DFT-HSE06 run on intermetallic La₆Ag₅Al, film, in (010) orientation,, t_film ≈ 8 Å, surface ∥ parent {110}_cubic finished: work function = 3.00 eV
DFT-r2SCAN run on ordered Mg₆AgAl₀.₅Ga₀.₅ (space group Cmmm) (remark: doubtful: it includes the strain energy of another functional's geometry) finished: energy of mixing from Mg6AgAl and Mg6AgGa in the I4/mmm structure = 2.133 meV/atom
DFT-PBEsol run on intermetallic PtCu₂ (space group I4₁/amd) finished: volume = 12.6 Å³ per atom
rVV10 run on STeW (space group Imm2), nanosheet, thickness of 2 layers finished: electron affinity = 3.91 eV